Computed values

Ni4FeMnO8 (space group F-43m) was studied in r²SCAN, where its largest spin moment on one atom equals 3.960 μB.

Within HSE06, AlMn4CuSe8 (space group F-43m) is found to have a largest spin moment on one atom of 4.219 μB.

Within PBE, V2YLaO6 (space group P-3m1) (spins alternating (0001) planes) is found to have a largest spin moment on one atom of 1.644 μB.

Within HSE03, pyrochlore Mn2Y2O7 is found to have a largest spin moment on one atom of 2.682 μB.

Within r²SCAN, cubic perovskite KNiF3 (space group Pm-3m) is found to have a largest spin moment on one atom of 1.702 μB. In the lab, KNiF3 (Pm-3m) shows an ordered moment of 1.9 μB (perovskite, for Ni, neutron diffraction).

Nd2V2O7 (space group Fd-3m) (-1.5% biaxial strain in the (001) plane) was studied in PBEsol, where its largest spin moment on one atom equals 2.873 μB and its mean in-plane stress, positive in tension equals -5.135 GPa.

Within PBE, Ir5MnSc2B2 (space group P4/mbm) is found to have a largest spin moment on one atom of 3.430 μB.

V3TiO8 (space group Immm) was studied in HSE06, where its largest spin moment on one atom equals 0.838 μB.

Within r²SCAN, Cr2CaBa2O7 (space group Cmcm) is found to have a largest spin moment on one atom of 2.070 μB.

Within PBE+U, Al3CrO6 (space group R3) is found to have a largest spin moment on one atom of 2.930 μB.

Within LDA, VBiS4 (space group P2/m) (+2% biaxial strain in the (100) plane) (remark: doubtful) is found to have a largest spin moment on one atom of 0.003 μB.

Within PBEsol+U, CoZnTe2 (space group P-4m2) (-1.5% biaxial strain in the (001) plane) is found to have a largest spin moment on one atom of 2.267 μB.

Within r²SCAN, Fe4RbSbO7 (space group P63mc) is found to have a largest spin moment on one atom of 3.650 μB.

WZrCuO6 (space group P42nm) (-1% biaxial strain in the (110) plane) was studied in PBEsol, where its largest spin moment on one atom equals 0.624 μB and its mean in-plane stress, positive in tension equals -4.168 GPa.

Within r²SCAN, PaBr4 (space group I41/amd) is found to have a largest spin moment on one atom of 0.969 μB.

PbAgGd (space group P63/mmc) was studied in PBEsol, where its largest spin moment on one atom equals 7.036 μB.